DFT results

| crystal | symmetry | case | functional | remark | result |
|---|---|---|---|---|---|
| (001) tetragonal HfPd5Tl2 surface | #139 | sites: 2 | RPA, on RPBE's structures | relaxed again to a c axis 6% longer than its try's | H adsorption energy (RPA) 0.36 eV; CO adsorption energy E_ads calculated within the random-phase approximation (RPA) 0.10 eV; RPA relative adsorption energy Ead(H) − Ead(CO) 0.27 eV |
| monoclinic CF6N5Y9 | #8 | - | r²SCAN | - | net magnetization 0.00 μB/atom |
| cubic Co2MnNb | #225 | - | r2SCAN, Reuss's bound at 300 K | - | Reuss bulk modulus KR at 300 K (r2SCAN) 181.3 GPa |
| monoclinic S2TeZn3 | #9 | H_i center | the study of a defect (r2SCAN, against HSE06's band edges) | - | formation energy of the defect with the Fermi level at mid-gap, under growth conditions that favour it 1.99 eV |
| (10-10) trigonal Co5Ge surface | #164 | - | r²SCAN | - | surface energy per unit area 2.27 J/m^2 |
| trigonal Ge2Ru3Ti | #164 | - | revTPSS | - | heat of formation -0.63 eV per atom |
| orthorhombic O2Tl2Zn | #72 | - | r²SCAN | - | volume per atom 19.3 A^3/atom |
| trigonal Ag2GeS4Sr | #154 | - | the study of doping limits (r2SCAN, against HSE06's band edges) | - | p-type dopability limit above the valence band edge -0.34 eV |